{"compound": "Na3AgI3Br", "space_group": "Pm-3m", "method": "r²SCAN0", "average volume per atom [Å³/atom]": 30.4}
{"compound": "CsRb3K2Tl2Te4", "space_group": "Pm", "method": "r2SCAN", "average volume per atom [Å³/atom]": 47.2}
{"compound": "In2AlGaP2Sb2", "space_group": "Cm", "method": "PBEsol", "average volume per atom [Å³/atom]": 26.8}
{"compound": "AlSn3Cu2", "space_group": "Fmm2", "system": "-3.6% uniaxial strain along [010]", "method": "HSE06", "average volume per atom [Å³/atom]": 19.2}
{"compound": "BeCdSi2As4", "space_group": "I-4", "method": "r2SCAN", "average volume per atom [Å³/atom]": 21.4}
{"compound": "MgInAlSeS3", "space_group": "P1", "method": "PET-OMAD-S (machine-learned potential)", "average volume per atom [Å³/atom]": 24.2}
{"compound": "Hf4ZrN4", "space_group": "I4/m", "method": "SevenNet-l3i5 (machine-learned potential)", "average volume per atom [Å³/atom]": 13.1}
{"compound": "chalcopyrite ZnSiSb2", "system": "+0.5% biaxial strain in the (100) plane", "method": "PBEsol", "average volume per atom [Å³/atom]": 27.2}